DFT results

crystal; space group; system; functional; remark; result
rhombohedral Ga6InP7; R3m; at 4 GPa; r2SCAN; -; volume per atom 20.1 A^3/atom
rhombohedral La2O6VZn; R-3; -; r2SCAN; -; magnetic moment per atom 0.10 μB per atom
CaMg2As2O8; P-3; -; PBEsol; without LO-TO splitting; maximum zone-center phonon frequency (no LO-TO splitting) 985 1/cm
tetragonal Ge2SnTe2Ti; P4mm; +2.4% uniaxial strain along [001]; PBEsol; -; "cell parameter a 3.807 Å; unit-cell edge length c 9.134 Å; crystal density 7.112 g/cm3; average nearest-neighbour interatomic distance 2.861 Å; shortest Sn nearest-neighbour distance 3.032 Å; maximum first-shell Sn–neighbour separation r_max 3.115 Å"